Task: estimate the DFT-PBEsol result for tetragonal In5P3Bi2 [I-4m2, tetragonal].
Answer: atomic volume 30 A^3/atom

Q: What does LAK give for monoclinic CoPtPd2Si4 [Pm, monoclinic]?
A: The atomic volume is 14 A^3/atom.